{"compound": "gas-phase dissociative ionization e⁻ + LaCp2Br → LaCpBr + Cp⁺ + 2 e⁻", "method": "B2GP-PLYP-D3(BJ)//ωB97X-D3(BJ)", "remark": "not checked against measurements", "thermochemical threshold energy at 0 K [eV]": 12.79}
{"compound": "ZnTe", "space_group": "F-43m", "system": "Co on Zn's site, net spin 3 μB at charge 0 and 2 μB at charge -1", "method": "DD-r2SCAN", "remark": "from an extrapolated curve; such barriers missed their lab check, and real ones can be far lower", "classical capture barrier from the configuration-coordinate curves (electron capture at charge 0) [eV]": 0.81}
{"compound": "parallel bilayer of CdI2-type ZnBr2 on SnSe2 in AbC CaB stacking", "system": "sites lettered from the bottom, anions in capitals, strained to a common lattice", "method": "HSE06-D3(BJ) on r2SCAN+rVV10 geometries", "remark": "not checked against measurements; sensitive to the layer spacing, which this method didn't relax", "energy relative to AbC AbC stacking [meV per unit cell]": 90.10}
{"compound": "molybdenite (MoS2)", "space_group": "P63/mmc, hexagonal", "system": "O_S–W_Mo complex, 2H polytype, at the measured lattice, charge 0, atom: O with 1 W at 2.05 Å and 2 Mo at 2.08 Å, part of the defect", "method": "r²SCAN", "Bader charge of O (ground state) [e]": -1.05}